Calculated properties

Within rev-vdW-DF2, a parallel heterobilayer of MgCl2 on PtS2 with AbC BcA stacking (stacking notation starts at the bottom, capitals mark anions, common in-plane lattice imposed on the layers) (remark: not checked against measurements) is found to have an E − E(AbC AbC) of 2.28 meV per unit cell, a distance from the top atomic plane of the lower layer to the bottom atomic plane of the upper layer of 3.095 Å, a change in electrostatic potential from the bottom vacuum to the top vacuum of 149.9 mV, an interlayer shear frequency ω_S in the rigid-layer model of 17.9 cm-1 and a layer-breathing mode (LBM) frequency for rigid layers of 37.0 cm-1.
a parallel bilayer of CdI2-type ZnBr2 on SnSe2 in AbC CaB stacking (stacking notation starts at the bottom, capitals mark anions, common in-plane lattice imposed on the layers) was studied in optB86b-vdW (remark: not checked against measurements; sensitive to the choice of valence shells), where its E − E(AbC AbC) equals 67.14 meV per unit cell and its distance from the top atomic plane of the lower layer to the bottom atomic plane of the upper layer equals 3.804 Å.
a bilayer of ZrSSe (S-Zr-Se from the bottom) midway between AbC AbC and AbC BcA stacking (site letters run upward through the stack, cations lowercase and anions uppercase) was studied in LDA (remark: not checked against measurements), where its E − E(AbC AbC) equals 36.75 meV per unit cell, its distance from the top atomic plane of the lower layer to the bottom atomic plane of the upper layer equals 2.974 Å and its change in electrostatic potential from the bottom vacuum to the top vacuum equals -149.7 mV.
Within LDA, a bilayer of SnSSe (S-Sn-Se from the bottom) on SnSe2 in AbC CaB stacking (sites lettered from the bottom, anions in capitals, strained to a common lattice) (remark: not checked against measurements) is found to have an E − E(AbC AbC) of 102.20 meV per unit cell, a distance from the top atomic plane of the lower layer to the bottom atomic plane of the upper layer of 3.633 Å and a change in electrostatic potential from the bottom vacuum to the top vacuum of 296.0 mV.